Simulation summary

Task: estimate the DFT (r2SCAN) result for a Ga vacancy with added H near the interface of Al2O3 on GaN(0001) (0.8 Å into the GaN from interface 1, the Ga face, (0001), of GaN against Al2O3) (remark: one site in one model; shallow levels aren't counted; includes a wider rearrangement of the stack).
Answer: q(EF = E_VBM), GaN 4 e and charge state with the lowest formation energy for EF at the CBM of GaN -2 e